First-principles data

a learned potential, harmonic, on a structure that the potential relaxed and DFT didn't predicts that monoclinic ordered Hf0.5ZrTi0.5NiPt (space group Cm, monoclinic) has a lowest optical phonon at Γ (negative if imaginary) by a learned potential of -18 cm⁻¹, a highest phonon at Γ without the LO shift by a learned potential of 240 cm⁻¹, a lowest phonon among the waves that double the cell (negative if imaginary) by a learned potential of -16 cm⁻¹, a most imaginary phonon (negative, or 0 if there is none) by a learned potential of -18 cm⁻¹ and a top of the phonon spectrum by a learned potential of 253 cm⁻¹.
a learned potential, harmonic, on a structure that the potential relaxed and DFT didn't predicts that orthorhombic B2OsTa3W (space group Amm2, orthorhombic) has a lowest optical phonon at Γ (negative if imaginary) by a learned potential of 105 cm⁻¹, a highest phonon at Γ without the LO shift by a learned potential of 642 cm⁻¹, a lowest phonon among the waves that double the cell (negative if imaginary) by a learned potential of 56 cm⁻¹, a most imaginary phonon (negative, or 0 if there is none) by a learned potential of 0 cm⁻¹, a top of the phonon spectrum by a learned potential of 682 cm⁻¹ and a mean phonon frequency by a learned potential of 279 cm⁻¹.
a learned potential, harmonic, on a structure that the potential relaxed and DFT didn't gives monoclinic CaFe3Na4O16P4 (space group Pm, monoclinic) a lowest optical phonon at Γ (negative if imaginary) by a learned potential of 43 cm⁻¹, a highest phonon at Γ without the LO shift by a learned potential of 1218 cm⁻¹, a lowest phonon among the waves that double the cell (negative if imaginary) by a learned potential of 32 cm⁻¹, a most imaginary phonon (negative, or 0 if there is none) by a learned potential of 0 cm⁻¹, a top of the phonon spectrum by a learned potential of 1233 cm⁻¹ and a mean phonon frequency by a learned potential of 439 cm⁻¹.
a learned potential, harmonic, on a structure that the potential relaxed and DFT didn't gives K2Na2Ta3WO12 (space group P-4m2) a lowest optical phonon at Γ (negative if imaginary) by a learned potential of -38 cm⁻¹, a highest phonon at Γ without the LO shift by a learned potential of 961 cm⁻¹, a lowest phonon among the waves that double the cell (negative if imaginary) by a learned potential of -41 cm⁻¹, a most imaginary phonon (negative, or 0 if there is none) by a learned potential of -41 cm⁻¹ and a top of the phonon spectrum by a learned potential of 961 cm⁻¹.
a learned potential, harmonic, on a structure that the potential relaxed and DFT didn't gives BiGaO3 (space group Cm) a lowest optical phonon at Γ (negative if imaginary) by a learned potential of 109 cm⁻¹, a highest phonon at Γ without the LO shift by a learned potential of 665 cm⁻¹, a lowest phonon among the waves that double the cell (negative if imaginary) by a learned potential of -23 cm⁻¹, a most imaginary phonon (negative, or 0 if there is none) by a learned potential of -23 cm⁻¹ and a top of the phonon spectrum by a learned potential of 744 cm⁻¹.
a learned potential, harmonic, on a structure that the potential relaxed and DFT didn't predicts that monoclinic Ca9FeO10 (space group C2/m, monoclinic) (element: Fe) has a lowest optical phonon at Γ (negative if imaginary) by a learned potential of 127 cm⁻¹, a highest phonon at Γ without the LO shift by a learned potential of 520 cm⁻¹, a lowest phonon among the waves that double the cell (negative if imaginary) by a learned potential of 87 cm⁻¹, a most imaginary phonon (negative, or 0 if there is none) by a learned potential of 0 cm⁻¹, a top of the phonon spectrum by a learned potential of 577 cm⁻¹ and a mean phonon frequency by a learned potential of 301 cm⁻¹.
a learned potential, harmonic, on a structure that the potential relaxed and DFT didn't gives cubic Pt3Sc (space group Pm-3m, cubic) (element: Sc) a lowest optical phonon at Γ (negative if imaginary) by a learned potential of 129 cm⁻¹, a highest phonon at Γ without the LO shift by a learned potential of 245 cm⁻¹, a lowest phonon among the waves that double the cell (negative if imaginary) by a learned potential of 93 cm⁻¹, a most imaginary phonon (negative, or 0 if there is none) by a learned potential of 0 cm⁻¹, a top of the phonon spectrum by a learned potential of 276 cm⁻¹ and a mean phonon frequency by a learned potential of 155 cm⁻¹.
a learned potential, harmonic, on a structure that the potential relaxed and DFT didn't predicts that BaInO (space group P4/mmm) has a lowest optical phonon at Γ (negative if imaginary) by a learned potential of 26 cm⁻¹, a highest phonon at Γ without the LO shift by a learned potential of 377 cm⁻¹, a lowest phonon among the waves that double the cell (negative if imaginary) by a learned potential of -10 cm⁻¹, a most imaginary phonon (negative, or 0 if there is none) by a learned potential of -10 cm⁻¹ and a top of the phonon spectrum by a learned potential of 415 cm⁻¹.
a learned potential, harmonic, on a structure that the potential relaxed and DFT didn't predicts that triclinic F6SnTi (space group P1, triclinic) has a lowest optical phonon at Γ (negative if imaginary) by a learned potential of 26 cm⁻¹, a highest phonon at Γ without the LO shift by a learned potential of 674 cm⁻¹, a lowest phonon among the waves that double the cell (negative if imaginary) by a learned potential of 16 cm⁻¹, a most imaginary phonon (negative, or 0 if there is none) by a learned potential of 0 cm⁻¹, a top of the phonon spectrum by a learned potential of 756 cm⁻¹ and a mean phonon frequency by a learned potential of 272 cm⁻¹.
a learned potential, harmonic, on a structure that the potential relaxed and DFT didn't predicts that monoclinic O6RuTiY (space group P2/c, monoclinic) has a lowest optical phonon at Γ (negative if imaginary) by a learned potential of 77 cm⁻¹, a highest phonon at Γ without the LO shift by a learned potential of 751 cm⁻¹, a lowest phonon among the waves that double the cell (negative if imaginary) by a learned potential of 51 cm⁻¹, a most imaginary phonon (negative, or 0 if there is none) by a learned potential of 0 cm⁻¹, a top of the phonon spectrum by a learned potential of 767 cm⁻¹ and a mean phonon frequency by a learned potential of 379 cm⁻¹.
a learned potential, harmonic, on a structure that the potential relaxed and DFT didn't gives BeHf6I12 (space group R-3) (element: Be) a lowest optical phonon at Γ (negative if imaginary) by a learned potential of 46 cm⁻¹, a highest phonon at Γ without the LO shift by a learned potential of 672 cm⁻¹, a lowest phonon among the waves that double the cell (negative if imaginary) by a learned potential of 27 cm⁻¹, a most imaginary phonon (negative, or 0 if there is none) by a learned potential of 0 cm⁻¹, a top of the phonon spectrum by a learned potential of 673 cm⁻¹ and a mean phonon frequency by a learned potential of 131 cm⁻¹.
a learned potential, harmonic, on a structure that the potential relaxed and DFT didn't predicts that Sc3Re2GeSi3 (space group Pnma) (element: Ge) has a lowest optical phonon at Γ (negative if imaginary) by a learned potential of 45 cm⁻¹, a highest phonon at Γ without the LO shift by a learned potential of 432 cm⁻¹, a lowest phonon among the waves that double the cell (negative if imaginary) by a learned potential of 42 cm⁻¹, a most imaginary phonon (negative, or 0 if there is none) by a learned potential of 0 cm⁻¹, a top of the phonon spectrum by a learned potential of 432 cm⁻¹ and a mean phonon frequency by a learned potential of 239 cm⁻¹.
a learned potential, harmonic, on a structure that the potential relaxed and DFT didn't predicts that orthorhombic B5Ta3W2 (space group Cmcm, orthorhombic) has a lowest optical phonon at Γ (negative if imaginary) by a learned potential of 79 cm⁻¹, a highest phonon at Γ without the LO shift by a learned potential of 703 cm⁻¹, a lowest phonon among the waves that double the cell (negative if imaginary) by a learned potential of 40 cm⁻¹, a top of the phonon spectrum by a learned potential of 703 cm⁻¹, a ratio of the lowest phonon gap's upper edge to its lower (1 if there is no gap) by a learned potential of 2.02 and a zero-point energy by a learned potential of 68.7 meV per atom.
a learned potential, harmonic, on a structure that the potential relaxed and DFT didn't gives orthorhombic GaInPb3Tl (space group Pmmn, orthorhombic) a lowest optical phonon at Γ (negative if imaginary) by a learned potential of -17 cm⁻¹, a highest phonon at Γ without the LO shift by a learned potential of 154 cm⁻¹, a lowest phonon among the waves that double the cell (negative if imaginary) by a learned potential of -52 cm⁻¹, a most imaginary phonon (negative, or 0 if there is none) by a learned potential of -52 cm⁻¹ and a top of the phonon spectrum by a learned potential of 157 cm⁻¹.
a learned potential, harmonic, on a structure that the potential relaxed and DFT didn't gives monoclinic AlMg2Na2O12P3 (space group C2, monoclinic) (element: Na) a lowest optical phonon at Γ (negative if imaginary) by a learned potential of 69 cm⁻¹, a highest phonon at Γ without the LO shift by a learned potential of 1195 cm⁻¹, a lowest phonon among the waves that double the cell (negative if imaginary) by a learned potential of 16 cm⁻¹ and a top of the phonon spectrum by a learned potential of 1232 cm⁻¹.
a learned potential, harmonic, on a structure that the potential relaxed and DFT didn't gives monoclinic ordered Ti2NbGa0.5Al0.5H (space group C2, monoclinic) a lowest optical phonon at Γ (negative if imaginary) by a learned potential of 133 cm⁻¹, a highest phonon at Γ without the LO shift by a learned potential of 1647 cm⁻¹, a lowest phonon among the waves that double the cell (negative if imaginary) by a learned potential of 86 cm⁻¹, a most imaginary phonon (negative, or 0 if there is none) by a learned potential of 0 cm⁻¹, a top of the phonon spectrum by a learned potential of 1647 cm⁻¹ and a mean phonon frequency by a learned potential of 422 cm⁻¹.
a learned potential, harmonic, on a structure that the potential relaxed and DFT didn't predicts that tetragonal Ag4Cd2Li7Nb5Sn2 (space group P4/mmm, tetragonal) has a lowest optical phonon at Γ (negative if imaginary) by a learned potential of 23 cm⁻¹, a highest phonon at Γ without the LO shift by a learned potential of 372 cm⁻¹, a lowest phonon among the waves that double the cell (negative if imaginary) by a learned potential of -28 cm⁻¹, a most imaginary phonon (negative, or 0 if there is none) by a learned potential of -28 cm⁻¹ and a top of the phonon spectrum by a learned potential of 387 cm⁻¹.
a learned potential, harmonic, on a structure that the potential relaxed and DFT didn't gives rhombohedral BF7S (space group R3m, rhombohedral) a lowest optical phonon at Γ (negative if imaginary) by a learned potential of 18 cm⁻¹, a highest phonon at Γ without the LO shift by a learned potential of 1146 cm⁻¹, a lowest phonon among the waves that double the cell (negative if imaginary) by a learned potential of 22 cm⁻¹, a most imaginary phonon (negative, or 0 if there is none) by a learned potential of 0 cm⁻¹, a top of the phonon spectrum by a learned potential of 1208 cm⁻¹ and a mean phonon frequency by a learned potential of 438 cm⁻¹.
a learned potential, harmonic, on a structure that the potential relaxed and DFT didn't predicts that AlNSO5F2 (space group C2/m) has a lowest optical phonon at Γ (negative if imaginary) by a learned potential of -11 cm⁻¹, a highest phonon at Γ without the LO shift by a learned potential of 2356 cm⁻¹, a lowest phonon among the waves that double the cell (negative if imaginary) by a learned potential of -45 cm⁻¹, a most imaginary phonon (negative, or 0 if there is none) by a learned potential of -55 cm⁻¹ and a top of the phonon spectrum by a learned potential of 2360 cm⁻¹.
a learned potential, harmonic, on a structure that the potential relaxed and DFT didn't predicts that trigonal Al8Hf3N12 (space group P31m, trigonal) has a lowest optical phonon at Γ (negative if imaginary) by a learned potential of 71 cm⁻¹, a highest phonon at Γ without the LO shift by a learned potential of 853 cm⁻¹, a lowest phonon among the waves that double the cell (negative if imaginary) by a learned potential of 42 cm⁻¹, a most imaginary phonon (negative, or 0 if there is none) by a learned potential of 0 cm⁻¹, a top of the phonon spectrum by a learned potential of 907 cm⁻¹ and a mean phonon frequency by a learned potential of 470 cm⁻¹.
a learned potential, harmonic, on a structure that the potential relaxed and DFT didn't gives monoclinic Cu2GeO8Ti2 (space group C2/m, monoclinic) a lowest optical phonon at Γ (negative if imaginary) by a learned potential of 75 cm⁻¹, a highest phonon at Γ without the LO shift by a learned potential of 732 cm⁻¹, a lowest phonon among the waves that double the cell (negative if imaginary) by a learned potential of 69 cm⁻¹, a most imaginary phonon (negative, or 0 if there is none) by a learned potential of 0 cm⁻¹, a top of the phonon spectrum by a learned potential of 793 cm⁻¹ and a mean phonon frequency by a learned potential of 393 cm⁻¹.
a learned potential, harmonic, on a structure that the potential relaxed and DFT didn't predicts that tetragonal H6ScZr (space group P4/mmm, tetragonal) has a lowest optical phonon at Γ (negative if imaginary) by a learned potential of -618 cm⁻¹, a highest phonon at Γ without the LO shift by a learned potential of 1301 cm⁻¹, a lowest phonon among the waves that double the cell (negative if imaginary) by a learned potential of -669 cm⁻¹, a most imaginary phonon (negative, or 0 if there is none) by a learned potential of -669 cm⁻¹ and a top of the phonon spectrum by a learned potential of 1391 cm⁻¹.
a learned potential, harmonic, on a structure that the potential relaxed and DFT didn't gives triclinic ordered Sn0.5Si0.5O2 (space group P-1, triclinic) a lowest optical phonon at Γ (negative if imaginary) by a learned potential of 86 cm⁻¹, a highest phonon at Γ without the LO shift by a learned potential of 1168 cm⁻¹, a lowest phonon among the waves that double the cell (negative if imaginary) by a learned potential of 31 cm⁻¹, a most imaginary phonon (negative, or 0 if there is none) by a learned potential of 0 cm⁻¹, a top of the phonon spectrum by a learned potential of 1202 cm⁻¹ and a mean phonon frequency by a learned potential of 488 cm⁻¹.
a learned potential, harmonic, on a structure that the potential relaxed and DFT didn't predicts that rhombohedral AsIn2Te (space group R-3m, rhombohedral) has a lowest optical phonon at Γ (negative if imaginary) by a learned potential of 78 cm⁻¹, a highest phonon at Γ without the LO shift by a learned potential of 147 cm⁻¹, a lowest phonon among the waves that double the cell (negative if imaginary) by a learned potential of 39 cm⁻¹, a most imaginary phonon (negative, or 0 if there is none) by a learned potential of 0 cm⁻¹, a top of the phonon spectrum by a learned potential of 170 cm⁻¹ and a mean phonon frequency by a learned potential of 100 cm⁻¹.
a learned potential, harmonic, on a structure that the potential relaxed and DFT didn't gives hexagonal Au6Si3Y2 (space group P-62m, hexagonal) a lowest optical phonon at Γ (negative if imaginary) by a learned potential of 52 cm⁻¹, a highest phonon at Γ without the LO shift by a learned potential of 376 cm⁻¹, a lowest phonon among the waves that double the cell (negative if imaginary) by a learned potential of 33 cm⁻¹, a most imaginary phonon (negative, or 0 if there is none) by a learned potential of 0 cm⁻¹, a top of the phonon spectrum by a learned potential of 378 cm⁻¹ and a mean phonon frequency by a learned potential of 156 cm⁻¹.
a learned potential, harmonic, on a structure that the potential relaxed and DFT didn't gives hexagonal O3W (space group P63/m, hexagonal) a lowest optical phonon at Γ (negative if imaginary) by a learned potential of 40 cm⁻¹, a highest phonon at Γ without the LO shift by a learned potential of 1041 cm⁻¹, a lowest phonon among the waves that double the cell (negative if imaginary) by a learned potential of 17 cm⁻¹, a most imaginary phonon (negative, or 0 if there is none) by a learned potential of 0 cm⁻¹, a top of the phonon spectrum by a learned potential of 1043 cm⁻¹ and a mean phonon frequency by a learned potential of 415 cm⁻¹.